Crystal	Space group	Case	Functional	Remark	Substitutional energy [eV]
barium zirconate (BaZrO$_{3}$)	I4/mcm, No. 140	O-site F (site 1 of 2), 1 out of 18	LDA	doubtful: it includes the strain energy of another functional's geometry	0.6
MoSeTe	P$\bar{6}$m2, No. 187	Mo-site vanadium (next to 6 Se), 1 out of 8	PET-OMAD-S (machine-learned potential)	doubtful: it includes the strain energy of another functional's geometry	-0.4
SnCSi	P3m1, No. 156	Sn-site In (4-fold site), 1 out of 8	TPSS	doubtful: it includes the strain energy of another functional's geometry	0.4
HfBaCs$_{2}$S$_{4}$	P$\bar{3}$m1, No. 164	Ba-site K, 1 out of 4	PBE	-	3.0
AlLaCaO$_{4}$	I4mm, No. 107	Al-site Zn, 1 out of 5	LDA	doubtful: it includes the strain energy of another functional's geometry	6.6
AlAgSSe	R3m, No. 160	Se-site As, ε$_{biaxial}$ = +3%, strain plane (0001) in the ordered-cell basis, doping level 1/7	LDA	-	0.9
AuPt	P$\bar{6}$m2, No. 187	Au-site Hg, 1 out of 18	PBE	doubtful: it includes the strain energy of another functional's geometry	-0.7
Sc3AlN4	Pmmm	O substituting for N (site 2 of 3), under +0.75% of biaxial strain in the (100) plane ({110} on the underlying cubic axes), 1 in 16	LDA	doubtful: it includes the strain energy of another functional's geometry	-3.1